Computed values

## Ba<sub>2</sub>CuMgFe<sub>2</sub>F<sub>14</sub> (No. 15)
r²SCAN+U shifted to the HSE06 gap results
n(589 nm) at 25° from the a axis: 1.51
refractive index along the b axis at 589 nm: 1.51
n at 589 nm along the indicatrix axis 27° from the crystallographic c axis: 1.52